Computed values

We ran r2SCAN+rVV10 on ordered Cs0.5K0.5ICl in I4mm and found that its calculated band gap is 2.16 eV.
When SrAlSiH in P3m1 is calculated with r2SCAN+rVV10, the density is 3.15 g/cm³, the energy above competing phases is -57 meV/atom and the cohesive energy is 3.75 eV/atom.
When KB2O3F in P3 is calculated with r2SCAN meta-GGA, the bulk modulus is 56 GPa.
We ran r2SCAN+U on NaMoO3 in P-1 and found that its density is 4.35 g/cm³ and its energy above competing phases is 74 meV/atom.
When TbVB4 in Cmmm is calculated with DFT (PBE), the volume is 10.1 Å³ per atom.
When ErPd2Si in Pnma is calculated with DFT (PBE), the formation energy is -0.99 eV per atom.
We ran DFT (PBE) on SrSi2O5 in C2/c and found that its net magnetic moment is 0.00 μB per atom.
We ran r2SCAN meta-GGA on FeCo3Ge2 in Immm and found that its formation energy is -0.10 eV per atom.
We ran r2SCAN meta-GGA on TcAs in Pnma and found that its shear modulus is 85 GPa and its Young's modulus is 224 GPa.
When ordered Mg0.5Hg0.5O in R-3m is calculated with r2SCANh, the volume is 13.2 Å³ per atom.
When TiOsSi in Ima2 is calculated with r2SCAN meta-GGA, the calculated band gap is 0.00 eV.
When N2S5O7 in P1 is calculated with r2SCAN+D4, the density is 2.11 g/cm³ and the energy above competing phases is 240 meV/atom.